DFT results

compound & space group & case & functional & remark & result \\
\hline
the transition state for diffusion of N into the Cu(100) surface & - & 1.7 N atoms/nm², between its most stable site up to 2.15 Å deep and that 2.15 to 4.3 Å deep & rev-vdW-DF2 & - & largest shift in a host atom's position 0.64 Å; lattice distortion energy of the host 1.10 eV \\
rutile TiO$_2$ & - & epitaxial (001) film fully strained on a MoO$_2$ substrate, I-4 phase, parent rutile axes a ≤ b & DFT-LDA & the same calculation in PBEsol on the r2SCAN+rVV10 structure missed its lab check & high-frequency dielectric constant along a 5.97; ε$_∞$ along b 5.97; cc component of the high-frequency dielectric tensor ε$_∞$ 8.05 \\
low-density a-InGaZnO$_4$ model with ρ = 5.53 g·cm⁻³ & - & O atom (bonded to 1 Ga and 3 Zn; 3.80 Å from the defect) at an O vacancy holding two H (charge 0; as two H on metals; the missing O was bonded to 1 In, 1 Ga and 1 Zn; nearest metals Zn at 2.6 Å, In at 2.6 Å, Ga at 2.7 Å, Zn at 2.9 Å and Zn at 3.2 Å) & HSE06 on r²SCAN geometries & such values missed their lab check; a learned potential made the glass & ¹⁷O QCC (C_Q) 2.44 MHz \\
amorphous InGaZnO_x (In/Ga/Zn molar ratio 10/1/1) & - & In atom (bonded to 5 O and 1 H; to 6 O without the defect; 2.12 Å from the defect) at an O vacancy holding one H (charge -1; as H on metal; the missing O was bonded to 4 In; nearest metals In at 1.7 Å, In at 1.9 Å, In at 2.2 Å, In at 3.1 Å and In at 3.7 Å) & LAK on r²SCAN geometries & such values missed their lab check, which had only other elements; a learned potential made the glass; it may ionize in a larger cell; metals trap two of the electrons, and in HSE06 such forms are almost never as stable as charge +1 & ¹¹⁵In quadrupolar coupling constant C_Q -155 MHz \\
freestanding HfO$_2$ membrane with (112) faces and 8 cation layers, derived from the tetragonal P42/nmc polymorph & - & 3.6 × 3.6 × 5.2 Å cell setting, -1.5% equibiaxial strain, adsorbate-free & r²SCAN on r²SCAN+rVV10 geometries & not checked against measurements & E$_{rel}$ of the parent bulk at equal strain (ref. unstrained bulk m-phase, P21/c) 167.3 meV per cation \\
uncoated TiN(100) substrate & - & ordered monolayer of the phosphonic acid C12H27O3P (R-PO(OH)2 → RPO3* + H2, R = dodecyl), molecular coverage 3.74 nm⁻², 1 per periodic cell & BEEF-vdW on rev-vdW-DF2 geometries & not checked against measurements & ΔE$_{rxn}$ per molecule (vs uncoated surface + gas, negative if favourable) -3.14 eV; substrate work function before coating 3.15 eV \\
wurtzite GaN & P63mc & vacancy of Ga next to interstitial H, net spin 1 μB at charge -1 and 0 μB at charge -2 & r²SCAN & such values missed their lab check & Franck–Condon relaxation energy in charge state -1 after a vertical transition from charge state -2 0.34 eV; electron–phonon coupling strength (Huang–Rhys factor) in charge state -1, from the geometry of charge state -2 7.8; effective phonon frequency ħΩ for charge state -1 in the -1/-2 configuration coordinate diagram 31 meV; Franck–Condon relaxation energy in charge state -2 after a vertical transition from charge state -1 0.50 eV; electron–phonon coupling strength (Huang–Rhys factor) in charge state -2, from the geometry of charge state -1 11; effective phonon frequency ħΩ for charge state -2 in the -1/-2 configuration coordinate diagram 38 meV \\
hydroxylated monoclinic ZrO$_2$(-111) facet bearing 4.5 bridging OH groups per square nanometer & - & H2O adsorbed on a full inhibitor layer of aniline (bound by aniline + OH* → C6H6N* + H2O; 2.3 per nm²), 1.33 nm² surface unit cell & transition-state theory on rev-vdW-DF2//r²SCAN+rVV10 & r2SCAN+rVV10 missed its lab check on layers' densities and losses & E$_a$(molecular desorption, 250 °C) in the Arrhenius rate law 0.71 eV; log10 of the molecular desorption rate constant in s⁻¹ at 150 °C 7.8; log10 of the molecular desorption rate constant in s⁻¹ at 250 °C 9.4; log10 of the molecular desorption rate constant in s⁻¹ at 350 °C 10.5; log10 of the molecular desorption rate constant in s⁻¹ at 450 °C 11.2 \\
one gold atom on an unsupported, defect-free monolayer of GaSe & - & - & HSE06+rVV10 on r²SCAN+rVV10 geometries & the same calculation in r2SCAN+rVV10 missed its lab check & adsorption energy at the most stable site, relative to the isolated atom (positive = bound) 1.37 eV \\
decomposition of adsorbed RuCl2(CO)2 to adsorbed RuCl2(CO) and adsorbed CO on Ru(0001) with 5.9 preadsorbed N atoms per nm² & - & supercell area of 1.02 nm² & r²SCAN+rVV10//rev-vdW-DF2 & the same calculation in rev-vdW-DF2 missed its lab check on clean surfaces' barriers; the barrier may be too high, as the path starts above the reactants' lowest state; the saddle has no imaginary mode on a rigid slab & forward activation barrier from the adsorbed reactant 1.11 eV; transition-state energy relative to that on the clean surface, both referenced to the gas phase 2.38 eV \\
amorphous indium gallium oxide with an atomic In:Ga ratio of 1:2 & - & In atom (neighbours O at 2.05, 2.05, 2.07 and 2.16 Å; nearest metal Ga at 3.15 Å; 2.72 Å from the defect) at an O vacancy (charge +1; the missing O was bonded to 2 In and 1 Ga; nearest metals Ga at 1.9 Å, In at 2.7 Å, Ga at 3.0 Å, Ga at 3.2 Å and In at 3.2 Å) & LAK on r²SCAN geometries & a learned potential made the glass; it may ionize in a larger cell; this form is never the stable one in HSE06 & atomic s spin population ρ$_s$ in the PAW sphere 0.001 electrons; l = 1 projected spin population in the atom's PAW augmentation sphere -0.001 electrons; l = 2 spin population in the atom's PAW augmentation sphere 0.001 electrons \\
amorphous InGaZnO_x (In/Ga/Zn molar ratio 2/1/2) & - & H atom (neighbours Zn at 1.64 Å (which has 3 O), In at 2.05 Å (4 O); nearest O at 2.51 and 2.68 Å) at interstitial H (charge -1; as H on metal; nearest metals Zn at 1.6 Å, In at 2.0 Å, Zn at 2.8 Å, Zn at 3.5 Å and Zn at 3.6 Å) & HSE06 on r²SCAN geometries & such values missed their lab check, which had only other elements; a learned potential made the glass; usually not the lowest form at this charge & ²H NMR quadrupolar coupling parameter C_Q 0.045 MHz; quadrupolar asymmetry 0.68 \\